First-principles data

Compound, Symmetry, System, Method, Remark, κL at 300 K with 1 × 10¹⁷ defects/cm³ [W/m-K], Lattice thermal conductivity at 300 K for a defect concentration of 1 × 10¹⁸ cm⁻³ [W/m-K], κ_lat(300 K) at a defect concentration of 1×10¹⁹ cm⁻³ [W/m-K], Phonon thermal conductivity at 300 K and a defect density of 1 × 10²⁰ cm⁻³ [W/m-K]
4H-silicon carbide, "P63mc, No. 186", "substitutional Mo on the C site (Mo_C), 4H polytype, hexagonal (h) C site, neutral, Mo relaxed off the site, like an interstitial beside a vacancy, averaged over directions", PBEsol (partly with r2SCAN force constants) + T-matrix and Boltzmann transport, "the same calculation in r2SCAN missed its lab check; from a small supercell, whose images affect the defect strongly", 421, 390, 275, 128